Computed values

r2SCAN+rVV10 predicts that the reaction O-HfCl3* + HCOOH → O-HfCl2(O2CH)* + HCl (co-reactant's ligand exchange; following O-H* + HfCl4 → O-HfCl3* + HCl; the grafted Hf is bonded to one O and one OH of the surface) on α-cristobalite SiO2(101) with 4.9 single silanols per nm² (1.63 nm² cell) (remark: this method missed its lab check on barriers; the saddle may be that of another motion) has an activation energy with respect to the adsorbed reactant of 0.97 eV, a transition state energy with respect to the isolated reactants of -0.14 eV, a reverse barrier height with respect to the products in their adsorbed state of 0.04 eV and an energetic span of the reaction path, desorption included (largest rise from any state to a later one) of 1.17 eV. transition-state theory on HSE06-D3(BJ)//r2SCAN+rVV10 gives the reaction O-H* + Hf(NMe2)4 → O-Hf(NMe2)3* + HNMe2 (Hf(NMe2)4 = tetrakis(dimethylamido)hafnium) at a full inhibitor layer of aniline (bound by aniline + OH* → C6H6N* + H2O; 4.3 per nm²), less one molecule per cell, on amorphous InGaZnO4 film surface with an areal OH density of 6.9/nm² (1.16 nm² supercell, gas pressure 10 Pa) (remark: not checked against measurements; one patch of a glass that a learned potential made; the slab has a lower form; with estimated vibrations) an Arrhenius activation energy at 250 °C, relative to the adsorbed state of 1.06 eV, a decadic logarithm of the rate coefficient in s⁻¹ for reaction out of the adsorbed state at 250 °C of -1.3, a common logarithm of the rate coefficient for the reverse process (per second) at 250 °C of 7.1 and a log10 of the probability of reaction per gas-surface collision at 250 °C of -12.1. harmonic transition-state theory on RPBE//rev-vdW-DF2 gives the reaction Mo((CH3)3CN)2(N(CH3)2)2* + O* → Mo((CH3)3CN)2(CH3NCH2)(N(CH3)2)* + OH* on Mo(321) (remark: only an estimate, as no saddle converged) a log10 of the forward rate coefficient in s⁻¹ per surface site at 200 °C, for unit coverages of the reactants of -2.7, a log10 of the forward rate coefficient in s⁻¹ per surface site at 300 °C, for unit coverages of the reactants of -0.1, a log10 of the forward rate coefficient in s⁻¹ per surface site at 400 °C, for unit coverages of the reactants of 1.7 and a log10 of the reverse rate coefficient in s⁻¹ per surface site at 300 °C, for unit coverages of the reacting species of -3.3. transition-state theory on rev-vdW-DF2//r2SCAN+rVV10 gives the reaction HfCl4 → HfCl3* + Cl* at a full inhibitor layer of CF3COOH (bound by CF3COOH → C2O2F3* + ½ H2; 6.3 per nm²), less one molecule per cell, on bare Ru(0001) (1.57 nm² cell, gas at 10 Pa) (remark: not checked against measurements; from a constrained structure, not a true saddle; includes a rearrangement of the surface; the inhibitors move aside, over an unknown barrier; the top may be a constrained point on the way into the layer; with estimated vibrations) an Arrhenius activation energy at 250 °C, relative to the adsorbed state of 1.15 eV, a decadic logarithm of the rate coefficient in s⁻¹ for reaction out of the adsorbed state at 250 °C of 1.9, a common logarithm of the rate coefficient for the reverse process (per second) at 250 °C of -4.9 and a log10 of the probability of reaction per gas-surface collision at 250 °C of -13.2. rev-vdW-DF2//r2SCAN+rVV10 predicts that the reaction Mo(CO)6 → Mo(CO)5* + CO* at a full inhibitor layer of 1-hexyne (bound by BuCCH → C6H9* + ½ H2; 5.4 per nm²) on clean tungsten (110) surface (1.48 nm² surface unit cell) (remark: not checked against measurements; from a constrained structure, not a true saddle) has a TS energy relative to separated reactants of 4.48 eV, an energy barrier with respect to the adsorbed state of 4.81 eV and a change in transition-state energy due to the inhibitor (inhibited − uninhibited, most favorable site on each) of 9.32 eV. PBEsol gives Al,Ge-codoped polar orthorhombic (Pca2_1) ZrO2 with Al on 6.25% and Ge on 3.12% of the cation sites and compensating vacancies on 1.56% of the O sites (zero stress, single Zr29Al2GeO63 SQS, single domain, axis 1 ∥ long axis, axis 3 ∥ P (fluorite reference)) (remark: not checked against measurements; the polar phase is strongly distorted) a piezoelectric coefficient e33 of -1.61 C m⁻², a piezoelectric coefficient e31 of -1.44 C m⁻², a piezoelectric coefficient e32 of -2.15 C m⁻², a piezoelectric coefficient e15 of -0.25 C m⁻² and a piezoelectric coefficient e24 of 1.09 C m⁻². HSE06 + one-dimensional multiphonon theory gives Bi substituting for Hf in monoclinic hafnium dioxide (space group No. 14) (N↑ − N↓ equivalent to 1 μB at q = 0 and 0 μB at q = -1) (remark: one charge is never the lowest (negative U); the host also self-traps holes; other routes probably dominate; such values missed their lab check badly, and real capture can be far faster) a direct multiphonon hole capture cross-section at 300 K, charge state -1 of 7.3e-20 cm², a direct multiphonon hole capture cross-section at 150 K, charge state -1 of 6.8e-20 cm², a direct multiphonon hole capture cross-section at 450 K, charge state -1 of 1.3e-19 cm², a direct multiphonon rate coefficient for hole capture at T = 300 K into the defect with initial charge q = -1 of 4.8e-13 cm³/s and an apparent activation energy Eσ for hole capture at charge -1, from the cross-section near 300 K of 0.03 eV. PBEsol predicts that interstitial K in β-Si3N4 (space group P63/m) (in the lowest form on its migration path) (remark: not checked against measurements) has a min eig(Pij), elastic dipole tensor, q = +1, EF − E_VBM = 0 (positive for expansion) of -2.2 eV, a middle of the three eigenvalues of the elastic dipole P, charge state q = +1, Fermi level pinned at the VBM, P > 0 for expansion of 12.4 eV and a largest principal elastic dipole component, q = +1, Fermi level referenced to and set at the VBM (positive sign for lattice dilation) of 12.4 eV. rev-vdW-DF2 gives Sn_3 on α-Al2O3(0001) with 15.3 μ-OH per nm² (hydroxylated surface) (unreacted on the surface) (remark: the same calculation in r2SCAN+rVV10 missed its lab check; may include a change of the surface itself; the flat form isn't level) an energy of the heaped or upright form less the flat-lying form of -0.10 eV. PBE0-D3(BJ)//ωB97X-D3(BJ) predicts that the gas-phase dissociative ionization e⁻ + Mo(iPrCp)H → Mo(iPrCp) + H⁺ + 2 e⁻ (remark: not checked against measurements; a ground state's spin is unsure) has a thermodynamic threshold energy at 0 K of 16.69 eV. harmonic transition-state theory on optB88-vdW//rev-vdW-DF2 gives the reaction SiH3Cl* → SiH3* + Cl* on Si-terminated C54-TiSi2(111) precovered with 10.3 Cl per nm² (1.36 nm² surface supercell) (remark: the same calculation in rev-vdW-DF2 missed its lab check on clean surfaces' barriers; the surface itself rearranges; the layer rearranges into a lower form than its reference; the layer has a lower arrangement that the search missed; the barrier may be too high, as the path starts above the reactants' lowest state; counts from the reactant's rearranged layer; the top may be too high, as its layer is in a higher form than the reactant's; may include a further rebuilding of the surface) a decadic logarithm of the forward rate coefficient in s⁻¹ at 200 °C of -17.0, a decadic logarithm of the forward rate coefficient in s⁻¹ at 300 °C of -12.2, a decadic logarithm of the forward rate coefficient in s⁻¹ at 400 °C of -8.9 and a log10 of the reverse rate coefficient in s⁻¹ per surface site at 300 °C, for unit coverages of the reacting species of -3.0. r2SCAN gives Zn on a lattice site in c-elemental silicon (N↑ − N↓ equivalent to 1 μB at q = -1 and 0 μB at q = -2) (remark: this level is far from its measurements; such values missed their lab check) an emission linewidth at 0 K for electron capture by the -1 charge state of 0.10 eV.